DFT results

| crystal | symmetry | theory | ΔH_f [eV/atom] |
|---|---|---|---|
| Sr2GaNbO6 | No. 12 | r2SCAN meta-GGA | -3.0 |